Simulation summary

CdZn4Se5 (I-4m2), on the lattice of PbZn4Se5 by DFT (r2SCAN) → effective mass of electrons 0.11 m_0
SnCdO2 (Pmm2, orthorhombic) by HISS (remark: doubtful) → effective mass of electrons 0.36 m_0
Pb2HfZrO6 (Fm-3m) by MS1 → effective mass of electrons 0.27 m_0
Be2BO3H (R-3c, rhombohedral) by mTASK (remark: doubtful) → effective mass of electrons 7.35 m_0
MgGeIn2Sb2O8 (Cm) by GAM (remark: doubtful) → effective mass of electrons 1.16 m_0
Si2H4O2SSe (Pc), at 3 GPa by r2SCAN+D3(BJ) (remark: doubtful) → effective mass of electrons 1.89 m_0
ZrHfCd2N4 (P2/m, monoclinic), keeping the Mg2HfZrN4 lattice by LDA+U (remark: doubtful) → effective mass of electrons 0.93 m_0
C26H34N4 (P-1, triclinic), P = 3 GPa by SCC-DFTB+LJ (tight binding) → effective mass of electrons 4.87 m_0
Ba2BiBr (R-3m) by SCAN+rVV10 → effective mass of electrons 0.39 m_0
Ba2Si3O8 (P21, monoclinic), +0.75% equibiaxial strain in (001) by TASK → effective mass of electrons 0.51 m_0
AgCuMgI4 (Aem2, orthorhombic) by DFT-PBEsol → effective mass of electrons 0.22 m_0
GaAlN2 (P3m1, trigonal), uniaxially strained by -2.4% along [11-20] by DFT (r2SCAN) → effective mass of electrons 0.26 m_0
In2O2ClBr (Pmm2, orthorhombic) by rev-vdW-DF2 → effective mass of electrons 0.28 m_0
SbPbF7 (P-1, triclinic), P = 1 GPa by rVV10 → effective mass of electrons 1.22 m_0
Lu2SSe2 (Immm, orthorhombic) by TASK → effective mass of electrons 0.42 m_0
Sr3V2O8 (R-3m), +1.5% uniaxial strain along [1-100] by DFT (r2SCAN) (remark: doubtful) → effective mass of electrons 2.20 m_0
TaAlBa2O6 (Fm-3m, cubic) by DFT-PBEsol → effective mass of electrons 0.84 m_0
PtSnS4 (Imma, orthorhombic), keeping the SnPtSe4 lattice by DFT-PBEsol → effective mass of electrons 0.54 m_0
IrTiLiSi (F-43m, cubic) by TPSS → effective mass of electrons 0.71 m_0
Rb2TeBr2Cl2I2 (C2/m, monoclinic) by DFT-PBEsol (remark: doubtful) → effective mass of electrons 0.48 m_0
Zn5SeTe4 (I-4, tetragonal) by DFT-PBEsol → effective mass of electrons 0.08 m_0
TaLaSr2O6 (R-3, rhombohedral) by DFT (r2SCAN) → effective mass of electrons 0.72 m_0
Cd3BeS2Se2 (R3m, rhombohedral) by DFT (r2SCAN) → effective mass of electrons 0.16 m_0
MnK2CsS4 (I-42m, tetragonal) by LDA+U (remark: doubtful) → effective mass of electrons 2.23 m_0
AgSr2O2I (R-3m, rhombohedral) by SOGGA (remark: doubtful) → effective mass of electrons 0.54 m_0
BiBa2KO5 (Immm, orthorhombic), -1.5% biaxial strain in (010), no Poisson relaxation by DFT (LDA) → effective mass of electrons 0.64 m_0
CdAg2Br2I2 (P1, triclinic) by DFT (LDA) → effective mass of electrons 0.20 m_0
C5H6N2O5 (P-1) by DFT (LDA) (remark: doubtful) → effective mass of electrons 5.74 m_0
Lu3O4I (P4/mmm, tetragonal) by DFT (r2SCAN) → effective mass of electrons 0.78 m_0
TaRbBr6 (R-3m, rhombohedral) by HSEsol → effective mass of electrons 1.88 m_0
C14H16N2Se6 (P-1, triclinic), P = 4 GPa by HSE06+D3(BJ) → effective mass of electrons 1.34 m_0
GaAl4As5 (I-4, tetragonal) by DFT (LDA) (remark: doubtful) → effective mass of electrons 0.31 m_0